Q: What does hybrid DFT (HSE06) give for a tantalum–sulfur defect pair (Ta_{Hf}–S_{O}) in monoclinic HfO₂ (charge -1, spin 1, on the O site with 3 Hf at a mean 2.08 Å, about C1 symmetry, nucleus: S with 1 Ta at 2.33 Å, 3 Hf at 2.37 to 3.07 Å and 1 O at 2.68 Å, part of the defect, 2.33 Å from the atom with the most spin) (remark: the isotropic part lacks core polarization)?
A: The ³³S HFC tensor principal component (smallest in magnitude) is -5.89 MHz, the ³³S HFC tensor principal component (intermediate in magnitude) is -6.57 MHz and the ³³S A-tensor eigenvalue with the largest absolute value is -8.11 MHz.